| formula | system | method | remark | result |
|---|---|---|---|---|
| pristine platinum (111) surface | one impact of a neutral 14.3 eV Xe atom, 45° off-normal incidence, aimed along a line 1.61 Å from one top-layer Pt atom and 1.20 Å from another, substrate temperature 0 K, depths relative to the highest substrate atom, negative above it | r2SCAN molecular dynamics | one trajectory, not a mean | distance from the projectile to the nearest atom at 90.1 fs 2.34 Å; distance from the projectile to the nearest atom at 104.3 fs 2.18 Å; distance from the projectile to the nearest atom at 128.4 fs 2.46 Å; distance from the projectile to the nearest atom at 186 fs 2.98 Å; distance from the projectile to the nearest atom at 242.2 fs 4.28 Å; distance from the projectile to the nearest atom at 279.9 fs 4.81 Å |
| p(2×2) asymmetric-dimer model of clean Si(100) | one impact of a neutral 25 eV He atom, incidence along the surface normal, impact parameter 1.79 Å with respect to first-layer Si and 0.84 Å with respect to Si at 1.4 Å depth, surface temperature 0 K, depth counted downward from the top host atom | r2SCAN molecular dynamics | one trajectory, not a mean | distance from the projectile to the nearest atom at 453.6 fs 2.05 Å |
| pristine tungsten (110) surface | one impact of a neutral 25 eV Ar atom, normally incident, aimed 1.57 Å from one top-layer W atom and 1.69 Å from another, substrate temperature 0 K, depths relative to the highest substrate atom, negative above it | r2SCAN molecular dynamics | one trajectory, not a mean | distance from the projectile to the nearest atom at 1.2 fs 4.27 Å; distance from the projectile to the nearest atom at 7.1 fs 3.67 Å; distance from the projectile to the nearest atom at 13 fs 3.10 Å; distance from the projectile to the nearest atom at 19.1 fs 2.56 Å; distance from the projectile to the nearest atom at 25.4 fs 2.09 Å; distance from the projectile to the nearest atom at 33 fs 1.80 Å |
| fluorinated monoclinic HfO2(-111) at a coverage of 18.3 F nm⁻² | one impact of a neutral 15 eV Ar atom, incident along the normal, aimed at a point 0.1 Å from the highest Hf atom, on a line that passes 0.54 Å from F 1.8 Å above the top and 0.10 Å from Hf at the top, slab at 0 K, depths below the host's highest atom, negative above it | r2SCAN molecular dynamics | one trajectory, not a mean | distance from the projectile to the nearest atom at 1.3 fs 3.24 Å; distance from the projectile to the nearest atom at 8.9 fs 2.60 Å; distance from the projectile to the nearest atom at 16.7 fs 2.00 Å; distance from the projectile to the nearest atom at 23.8 fs 1.71 Å; distance from the projectile to the nearest atom at 28 fs 1.78 Å; distance from the projectile to the nearest atom at 44.1 fs 2.56 Å |